Simulation summary

Al2CoMn2Ni2Pt (P-4m2, no. 115)
functional: GGA-PBEsol
mean density of states in a window of roughly ±0.4 eV centred on EF: 0.527 states/eV per atom
spin polarization near the Fermi level: 3.56 %
highest spin magnetic moment among all atomic sites: 3.202 μ_B

Ge4NbW(110) surface (C2/m, no. 12), 12.4 Å film
functional: LDA
remark: doubtful: it includes the strain energy of another functional's geometry
specific surface energy: 1.97 J/m2

Cd2SSe4Zn3(100) surface (C2, no. 5), 4.6 Å film
functional: HSE
theoretical band-gap energy: 2.33 eV

Hf3Ge2 (P4/mbm), (101) surface, 4.9 Å film
functional: GGA-PBEsol
specific surface energy: 2.25 J/m2

Sc4CoAl3 (P4/mmm), Ru substituting for Co, 1 in 4
functional: vdW-DF2
mean density of states in a window of roughly ±0.4 eV centred on EF: 0.499 states/eV per atom
spin polarization near the Fermi level: 9.79 %
net spin magnetic moment per cell: 1.869 μ_B
highest spin magnetic moment among all atomic sites: 0.906 μ_B

CoNiZr4 (I422, no. 97), neutral Zr vacancy, 24-atom cell, from the pure elements
functional: r²SCAN+rVV10
defect formation energy: 2.69 eV

Al2As3B(010) surface (Imm2, no. 44), 11.4 Å film
functional: MS-B86bl
EA: 3.82 eV

CuNb2Zn3 (P63/mmc, no. 194)
functional: MACE-MPA-0 (machine-learned potential)
mean atomic volume: 14.9 Å³/atom

scheelite strontium tungsten oxide (I41/a, no. 88), Se dopant on a W site, 1 in 4
functional: rSCAN
theoretical maximum gap around the Fermi energy: 4.832 eV
theoretical occupied-unoccupied gap: 4.832 eV

CsMnBiCl6 (P312), neutral Cl interstitial, 27-atom cell, from the pure elements
functional: r²SCAN
defect formation energy: -0.16 eV

CrPS3Te (C2/m, no. 12), two-dimensional crystal, 2 layers
functional: rVV10
magnetization M: 0.50 μB per atom

TlInCl6 (C2)
functional: LDA
remark: doubtful: it includes the strain energy of another functional's geometry
ΔEf: -1.08 eV/atom

Hf4PdCu (P4/mmm), (110) surface, 9.0 Å film
functional: HSE
mean density of states in a window of roughly ±0.2 eV centred on EF: 0.588 states/eV per atom

Ir7Nb (Fm-3m, no. 225), neutral Ir vacancy (next to 10 Ir and 2 Nb), 32-atom cell
functional: HSE
mean density of states in a window of roughly ±0.4 eV centred on EF: 0.594 states/eV per atom

ScZn2Zr (Fm-3m, no. 225)
functional: r²SCAN
mean density of states in a window of roughly ±0.4 eV centred on EF: 0.766 states/eV per atom

As4SO3 (P1)
functional: rVV10
remark: doubtful: the gap is so narrow that the bands may be inverted
harmonic mean of the directional hole effective masses: 0.669 m_e

BaNiSb (P213, no. 198)
functional: HSEsol
theoretical band-gap energy: 0.00 eV

AlCoMnPt(110) surface (F-43m, no. 216), 8.4 Å film
functional: GAM
mean density of states in a window of roughly ±0.2 eV centred on EF: 0.605 states/eV per atom
highest spin magnetic moment among all atomic sites: 4.017 μ_B

NiPd3Se6 (R3, no. 146), S dopant on a Se site (site 1 of 2), 1 in 24
functional: HSE
substitution energy: 0.20 eV

Ba2CoN2 (I4/mmm), (001) surface, 19.0 Å film
functional: r²SCAN
remark: doubtful
electron work function: 1.51 eV

Se6TiZr2 (P-31m, no. 162), two-dimensional crystal, 2 layers
functional: rVV10
ionization energy: 5.55 eV

TiPt (Pnma)
functional: TM
remark: doubtful: it includes the strain energy of another functional's geometry
ΔEf: -0.87 eV/atom

InSbO3 (R3m), (11-20) surface, 8.9 Å film
functional: GGA-PBEsol
EA: 4.15 eV

RbNaMg2Bi2 (P4mm)
functional: GAM
theoretical band-gap energy: 0.00 eV

AgNi2Pd2Sn (Imm2, no. 44)
functional: GGA-PBEsol
remark: doubtful: the cell and its end members may not have kept one structure
mixing energy relative to AgNi4Sn and AgPd4Sn in the F-43m structure: -11.48 meV/atom

CrIr3La2P4 (P-4m2, no. 115), neutral La vacancy, 30-atom cell
functional: r²SCAN
remark: not the ground state
mean radial shift ⟨Δr⟩ of the defect's first neighbours (negative if inward): -0.019 Å
greatest distance moved by any host atom: 0.107 Å

CuFSSr (P4/nmm, no. 129)
functional: r²SCAN
ΔEf: -2.32 eV/atom

Be2CdSe3(010) surface (Fdd2, no. 43), 17.4 Å film
functional: HSEsol
theoretical min. direct gap: 3.246 eV

Ag2Sn(100) surface (I4/mmm, no. 139), 3.6 Å film
functional: HISS+SOC
theoretical band-gap energy: 0.00 eV

Sc2AgGa (Fm-3m), neutral Sc vacancy, 32-atom cell
functional: r²SCAN
mean density of states in a window of roughly ±0.4 eV centred on EF: 0.675 states/eV per atom

K3OI (Pm-3m), Br substituting for I, 1 in 7
functional: HSE
theoretical maximum gap around the Fermi energy: 2.360 eV
theoretical occupied-unoccupied gap: 2.360 eV

CNbTi2(010) surface (C2/m, no. 12), 10.6 Å film
functional: GGA-PBEsol
mean density of states in a window of roughly ±0.2 eV centred on EF: 0.955 states/eV per atom